DFT results

[r²SCAN on r²SCAN+rVV10 geometries] α-cristobalite SiO2(101) with 4.9 single silanols per nm², intact adsorbed AlMe2Cl, coverage 0.61 per nm²: E_vac(with adsorbate) − E_vac(without adsorbate) = 0.23 eV
[r²SCAN on r²SCAN+rVV10 geometries] hydroxylated α-Al2O3(0001) termination with 15.3 μ-OH/nm², reacted HI (split into I (with no bond to the surface) and H (on O)), coverage 0.73 per nm² (remark: other products may be lower): E_vac(with adsorbate) − E_vac(without adsorbate) = 1.40 eV
[r²SCAN on r²SCAN+rVV10 geometries] fluorinated m-HfO2(001) with 7.6 bridging F/nm², intact adsorbed HfCl4, coverage 0.95 per nm² (remark: one of several forms of this termination; the surface is metastable, as it has a lower form): E_vac(with adsorbate) − E_vac(without adsorbate) = 0.62 eV
[r²SCAN on r²SCAN+rVV10 geometries] bare amorphous InGaZnO4, intact adsorbed Hf(NMe2)4, coverage 0.86 per nm² (remark: one small patch, and a learned potential made the glass; partly dissociated, with a bond stretched by over 18%): E_vac(with adsorbate) − E_vac(without adsorbate) = -1.49 eV
[r²SCAN on r²SCAN+rVV10 geometries] OH-terminated 4H-SiC(0001) (one OH per surface Si atom), reacted 1,3-dimethylimidazol-2-ylidene (turned into C5H9N2 (with H from the slab, with no bond to the surface)), coverage 1.02 per nm² (remark: an idealized termination; other products may be lower): E_vac(with adsorbate) − E_vac(without adsorbate) = -2.16 eV
[r²SCAN on r²SCAN+rVV10 geometries] H/Si(100)-(2×1) (1 ML, one H per dimer atom), reacted Al(NMe2)3 (turned into C6H19AlN3 (with H from the slab, on Si)), coverage 0.85 per nm² (remark: other products may be lower): E_vac(with adsorbate) − E_vac(without adsorbate) = -0.71 eV
[r²SCAN on r²SCAN+rVV10 geometries] β-Si3N4(0001) surface with 6.0 NH2 and 6.0 NH groups per nm², intact adsorbed ClF3, coverage 0.67 per nm² (remark: at best metastable, as a reacted form is lower): E_vac(with adsorbate) − E_vac(without adsorbate) = 1.22 eV
[r²SCAN on r²SCAN+rVV10 geometries] AlN(10-10), with one NH2 on each top Al and one H on each top N, adsorbed product of the step N-H* + AlCl3 → N-AlCl2* + HCl, coverage 1.08 per nm² (remark: the product may have lower forms): E_vac(with adsorbate) − E_vac(without adsorbate) = 0.77 eV
[r²SCAN on r²SCAN+rVV10 geometries] (100)-oriented Si0.5Ge0.5 in the 2×1 dimer reconstruction with one chemisorbed H at every dimer atom, reacted Br2 (split into Br (on Ge) and Br (on Si)), coverage 0.82 per nm² (remark: one random arrangement of the alloy; other products may be lower): E_vac(with adsorbate) − E_vac(without adsorbate) = 0.41 eV
[r²SCAN on r²SCAN+rVV10 geometries] adsorbate-free wurtzite-type ZnO(10-10), adsorbed product of the step HfCl4 → HfCl3* + Cl*, coverage 0.75 per nm² (remark: the product may have lower forms): E_vac(with adsorbate) − E_vac(without adsorbate) = 0.43 eV
[r²SCAN on r²SCAN+rVV10 geometries] hydroxyl-covered monoclinic ZrO2(-111) with a bridging OH density of 4.5 × 10¹⁴ cm⁻², adsorbed product of the step O-Zr(NMe2)3* + H2O → O-Zr(NMe2)2(OH)* + HNMe2 (earlier: Zr(NMe2)4 binds at O-H and loses NMe2 as HNMe2), coverage 0.75 per nm² (remark: the product may have lower forms): E_vac(with adsorbate) − E_vac(without adsorbate) = -0.26 eV
[r²SCAN on r²SCAN+rVV10 geometries] pristine GaN(10-10), adsorbed product of the step Hf(NMe2)4 → Hf(NMe2)3* + NMe2*, coverage 1.01 per nm² (remark: the product may have lower forms): E_vac(with adsorbate) − E_vac(without adsorbate) = -1.50 eV